First-principles data

LaRu (No. 194), neutral interstitial oxygen, supercell of 32 atoms
functional: HSE03
remark: doubtful
electronic density of states near the Fermi level (within about 0.4 eV): 0.401 states/eV per atom

CoCrP2 (No. 11)
functional: DFT (LDA)
electronic density of states near the Fermi level (within about 0.4 eV): 0.661 states/eV per atom

Fr2AlSb2 (No. 15)
functional: HISS
remark: doubtful: the average over energy may be far from the value at the Fermi level itself, and can even change the other way
electronic density of states near the Fermi level (within about 0.4 eV): 0.685 states/eV per atom

Ti6PdSn (No. 200), neutral titanium vacancy, supercell of 32 atoms
functional: r2SCAN-L
electronic density of states near the Fermi level (within about 0.4 eV): 1.304 states/eV per atom

GdRu2Si2 (No. 139), substitutional gallium on the silicon site, 25% Ga doping
functional: DFT (r2SCAN)
electronic density of states near the Fermi level (within about 0.4 eV): 0.490 states/eV per atom
spin polarization P close to the Fermi level: 1.70 %
total spin moment per cell: 14.61 μ_B
maximum atom-resolved spin moment: 6.855 μ_B

TiCo7 (Fm-3m)
functional: DFT (r2SCAN)
remark: doubtful
electronic density of states near the Fermi level (within about 0.4 eV): 0.640 states/eV per atom
spin polarization P close to the Fermi level: -59.79 %
maximum atom-resolved spin moment: 2.022 μ_B

RhAl3 (No. 63)
functional: SOGGA11
electronic density of states near the Fermi level (within about 0.4 eV): 0.208 states/eV per atom

Ba3Sr2Al5Sn (P-6m2), Si substituting for Al (4-fold site), 1 in 20
functional: DFT (r2SCAN)
electronic density of states near the Fermi level (within about 0.4 eV): 0.367 states/eV per atom

Ca5InSi2 (Fmmm)
functional: DFT-PBEsol
electronic density of states near the Fermi level (within about 0.4 eV): 0.620 states/eV per atom

V6FeIr (No. 200), substitutional aluminum on the iron site, substitution level 1/4
functional: DFT-PBEsol
electronic density of states near the Fermi level (within about 0.4 eV): 0.874 states/eV per atom

TaMoS3Se (No. 164)
functional: r2SCAN+rVV10
electronic density of states near the Fermi level (within about 0.4 eV): 0.316 states/eV per atom

URuSi (Pnma), Lu substituting for U, 1 in 8
functional: N12
remark: doubtful: the cells may be in different spin or electronic states, so their differences needn't come from the stated change
electronic density of states near the Fermi level (within about 0.4 eV): 1.380 states/eV per atom